DFT results

Calculations on InAl3N3Sb in Pm with rMS-RPBEl yield a density of states within about 0.2 eV of the Fermi level of 0.159 states/eV per atom.

Calculations on SnGe in No. 156 with vdW-DF3-opt1 yield a density of states within about 0.2 eV of the Fermi level of 0.158 states/eV per atom.